Computed values

ωB97M-V/SMD//B3LYP-D4 gives the intermediate minimum on the reaction profile for Al–O scission by H2PO4⁻ in the water-solvated Al2O3 model cluster Al(OH)2(H2O)-OAl(OH)2(H2O) (3 further explicit waters, etchant at 1 mol/L, a path on which the metal first binds the new group; at this point: with the bond whole and a new group other than water on the metal) an Al-O Wiberg bond order (bond to the leaving group) of 0.36.